Computed values

| Compound | Space group | System | Method | Remark | Result |
|---|---|---|---|---|---|
| a-InGaZnO4 (low density, 5.53 g/cc) | - | O atom (bonded to 2 In, 1 Ga and 1 Zn at 2.00 to 2.16 Å), defect-free, quenched sample 6 | HSE06 on r²SCAN geometries | such values missed their lab check; a learned potential made the glass | quadrupole coupling C_Q of ¹⁷O -3.18 MHz |
| clean RuAl(110) | - | surface Ru atom (bonded to 6 Al and 4 Ru, and to N of the adsorbate; 0.1 Å above the adsorbate-free surface's top heavy atom; one of 2 alike) beside adsorbed atomic N, coverage 1.00 per nm² | r²SCAN ΔSCF on r²SCAN+rVV10 geometries | its lab check passed, but had no case like this | core-level Ru 3d5/2 binding-energy shift (relative to the substrate's own line) 0.73 eV; initial-state part of the Ru 3d5/2 shift (relative to the substrate's own line) 0.78 eV; final-state (screening) part of the Ru 3d5/2 shift (relative to the substrate's own line) -0.05 eV |
| hcp Ti | - | N interstitial migration, path: the lowest for long-range travel | DFT (r2SCAN) | - | migration barrier 2.49 eV |
| CH3NHCH2* -> CH3NHCH* + H* on RhSi(011) with the MnP structure, Si-terminated, in the b < a < c setting | - | - | harmonic transition-state theory on RPBE//rev-vdW-DF2 | - | log10 of the forward rate constant in s⁻¹ (200 °C) 8.3; log10 of the forward rate constant in s⁻¹ (300 °C) 9.3; log10 of the forward rate constant in s⁻¹ (400 °C) 10.0; log10 of the backward rate constant in s⁻¹ (300 °C, per site at unit coverages) 9.1 |
| Mo3Si | Pm-3n | Ge on Si's site | r²SCAN + defect scattering theory | not checked against measurements | residual resistivity in the dilute limit 0.172 μΩ cm per at.% |
| amorphous oxide of In and Ga in the atomic ratio 1:2 | - | Ga atom (neighbours O at 1.84, 1.94, 1.95 and 1.97 Å; nearest metal Ga at 2.68 Å; 1.86 Å from the defect) at an O vacancy (charge +1; the missing O was bonded to 3 Ga; nearest metals Ga at 1.6 Å, Ga at 1.9 Å, Ga at 2.2 Å, In at 3.2 Å and Ga at 3.7 Å) | DFT (r2SCAN) | not checked against measurements; a learned potential made the glass; this method's Ga and In couplings were 30 to 70% too small in two measured radicals; the isotropic part lacks core polarization; this form is never the stable one in HSE06 | isotropic ⁶⁹Ga hyperfine coupling 705 MHz; principal ⁶⁹Ga hyperfine value (smallest in size) 667 MHz; principal ⁶⁹Ga hyperfine value (middle in size) 668 MHz; principal ⁶⁹Ga hyperfine value (largest in size) 779 MHz |
| NiAl | Pm-3m, cubic | (310) face, 15.4 Å slab, relaxed in the 1×1 cell, cut between atomic planes 0.90 Å apart, with Ni and Al outermost on both sides, for the Al atom 0.73 Å below the outermost atom | DFT (r2SCAN) | r2SCAN probably overstates the clean faces' magnetism | outward displacement from the bulk site 0.11 Å; lateral displacement from the bulk site 0.09 Å; Bader charge 1.59 e; shortest Al-Ni distance 2.412 Å |
| single ruthenium adatom on ruthenium (0001) with magnesium on a quarter of the top-layer lattice sites | - | - | DFT (PBEsol) | not checked against measurements; the added element's arrangement is assumed | hopping diffusion barrier in the easiest direction 1.925 eV; barrier for exchange with a surface atom 2.413 eV |
| intermediate of the gas-phase ligand exchange Ir(acac)(CO)2 + SiH(CH3)3 → IrH(CO)2 + Si(CH3)3(OC(CH3)(CHC(CH3)(O))) | - | singlet, whose only reacting bonds are the old Ir-O and the new Ir-H; acac: acetylacetonate | ωB97X-D3(BJ) | - | Si-O distance (bond that the reaction forms) 3.00 Å; Si-O Mayer bond order (bond that the reaction forms) 0.04 |
| β-Si3N4(0001) with 6.0 OH and 6.0 NH per nm² | - | ordered monolayer of the aminosilane C10H17NSi (O-H* + R-SiMe2(NMe2) → O-SiMe2R* + HNMe2, R = phenyl), 2 molecules per nm², 1 per cell | rev-vdW-DF2 | this kind of calculation missed its lab check; such tilts were far too large | tilt of the tails from the surface normal 57 degrees |
| the reaction C6H6* → CHCHCHCHCHCH* on Ni(111) | - | - | optB88-vdW//rev-vdW-DF2 | the same calculation in rev-vdW-DF2 missed its lab check | activation barrier from the adsorbed reactant 1.22 eV; energy of the transition state relative to the gas-phase reactant -0.41 eV |
| fourth transition state in the aqueous cleavage of the Ge-N bond of Ge(OH)3-NH2 (a cluster model of the oxidised surface of a nitride of Ge) by OH⁻ | - | 3 further explicit waters, etchant at 1 mol/L, associative path; at this point: Ge-N breaks | B3LYP-D4/C-PCM | - | Ge-N distance (bond to the leaving group) 2.527 Å; magnitude of the imaginary frequency 115 cm-1 |
| GaN | - | Al interstitial migration, path: the lowest for long-range travel within one plane, charge +1 | hybrid DFT (HSE06) | not checked against measurements | migration barrier 1.43 eV |
| bare Cu(100) | - | reaction aniline → NHPh* + H* (by N-H scission), 1.01 nm² cell, gas at 10 Pa | transition-state theory on optB88-vdW//r²SCAN+rVV10 | r2SCAN+rVV10 missed its lab check on sticking probabilities | Arrhenius activation energy of the reaction from the adsorbed state (250 °C) 1.01 eV; log10 of the rate constant of the reaction from the adsorbed state in s⁻¹ (250 °C) 3.2; log10 of the reverse rate constant in s⁻¹ (250 °C) 5.2; log10 of the reaction probability per collision (250 °C) -6.3 |
| (101)-oriented α-cristobalite SiO2 with a single-silanol surface concentration of 4.9 × 10¹⁴ cm⁻² | - | adsorbed product of the step O-MoOCl3* + H2O → O-MoCl3(OH)2* (earlier: MoOCl4 binds at O-H and loses Cl as HCl), coverage 0.61 per nm² | r²SCAN on r²SCAN+rVV10 geometries | the product may have lower forms | shift of the vacuum level by the adsorbate (relative to the adsorbate-free surface) -0.19 eV |
| one Cu atom on free-standing monolayer GaSe with one Se vacancy in the upper face | - | at its deepest site | r²SCAN+rVV10 | - | height above the sheet's mid-plane 0.25 Å; Bader charge of Cu -0.16 e; Hirshfeld moment of Cu 0.11 μB; net spin moment 1 μB; shortest Cu-Ga distance 2.32 Å; shortest Cu-Se distance 2.58 Å |